Simulation summary

## ZrSnTe$_{10}$ in Amm2, #38
rev-vdW-DF2 results
average DOS within approximately ±0.4 eV of the Fermi level: 0.433 states/eV per atom

## Ir$_6$Pt$_4$NiPd in P-1, #2
vdW-DF2 results
average DOS within approximately ±0.4 eV of the Fermi level: 1.320 states/eV per atom

## Mg3AgIn12 in P4/mmm, Ga substituting for In (site 2 of 5), 4.17% Ga
HSE results
average DOS within approximately ±0.4 eV of the Fermi level: 0.377 states/eV per atom

## CaPd$_2$Sb in Pnma, #62, Ta replacing Ca, substitution level 1/8
GGA-PBEsol results
average DOS within approximately ±0.4 eV of the Fermi level: 0.355 states/eV per atom